Calculated properties

We ran r²SCAN on HSE06 geometries on the Fe-Li pair (Fe_{Ga}–Liᵢ) in GaN (charge 0, spin 2, about Cs symmetry, nucleus: Ga with 4 N at 1.91 to 1.97 Å, 3.19 Å from the atom with the most spin) and found that its ⁶⁹Ga quadrupolar coupling constant CQ is -6.92 MHz and its net spin within the atom's Voronoi cell is 0.008 electrons.
When the Ca-vacancy pair (CaGa–VO) in β-Ga₂O₃ [#12] (charge +2, spin 1/2, on the Ga site with 4 O at a mean 1.84 Å and the O site with 3 Ga at a mean 1.91 Å, about C1 symmetry, nucleus: Ga with 4 O at 1.83 to 1.86 Å, 3.36 Å from the atom with the most spin) is calculated with HSE06, the ⁶⁹Ga quadrupolar coupling constant CQ is 16.0 MHz, the electric field gradient asymmetry parameter is 0.73, the net spin within the atom's Voronoi cell is -0.002 electrons, the local s-channel spin population (PAW-sphere projection) is -0.001 electrons, the l = 1 component of the spin population in the atom's PAW sphere is -0.001 electrons and the d-orbital spin population in the atom's PAW sphere is 0.001 electrons.